At the HISS level, V_O defect in the interface region of SiO₂ on GaN(11̄00) (site in the amorphous SiO₂ film, 2.3 Å off interface 1, CN = 2 (Si)) (remark: one site in one model; the same calculation in HSE06 missed its lab check) shows an effective correlation energy U (charge +1) of -0.92 eV.
At the hybrid DFT (HSE06) level, H_i in the interfacial region of HfO₂ on Ge(001) (3.9 Å into Ge, measured from interface 1, the upper (001) Ge face in contact with HfO₂, 1 Ge bonds (q = +1), 1 Ge bonds (q = -1)) (remark: one site in one model; includes a wider rearrangement of the stack; not converged with the cell's size; its depth differs with its charge; this method missed its lab check) shows an effective correlation energy U (charge 0) of -2.64 eV.